crystal  functional  remark  result
gas-phase dissociative ionization e⁻ + Si(vinyl)Cl → Si(vinyl)⁺ + Cl + 2 e⁻  r²SCAN-D4//ωB97X-D3(BJ)  not checked against measurements  thermochemical threshold at 0 K 11.40 eV
the reaction MoO2Cl2* + Si(CH3)3* → MoO2Cl* + SiCl(CH3)3* on Mo(110)  RPBE//rev-vdW-DF2  this method puts whole depositions too far uphill  reaction energy with each species adsorbed separately 0.55 eV